First-principles data

According to rev-vdW-DF2, HfZr2S5Te (space group #1) (+1% biaxial strain in the (001) plane) (remark: doubtful) has a conduction-band effective mass of 0.61 m₀.
At the TM level, TiAg2Al (space group #225) shows a volume per atom of 16.2 Å³/atom.